DFT results

1. SrSeO3 (space group P21/c), N on O's site, site 4e at 0.35 -0.06 0.77: HSE06 (3+/2+) charge transition level above the VBM 0.58 eV, (3+/2+) charge transition level below the CBM 5.31 eV, (2+/+) charge transition level above the VBM 1.00 eV, (2+/+) charge transition level below the CBM 4.89 eV, (+/0) charge transition level above the VBM 1.20 eV, (+/0) charge transition level below the CBM 4.69 eV
2. MoSb2O6 (space group P-1), (100) surface, ending in Sb over O and O, from the bulk band edges: HSE06 VBM depth below vacuum 6.27 eV